{"formula": "NaBiF6", "sg": "R-3", "case": "anion: F", "xc": "DFT-r2SCAN", "energy of hydrolysis to HF [eV per H₂O]": -1.62}
{"formula": "sodium hexafluoroaluminate (Na3AlF6)", "sg": "R3, No. 146", "case": "anion: F", "xc": "DFT-r2SCAN", "energy of hydrolysis to HF [eV per H₂O]": 0.73}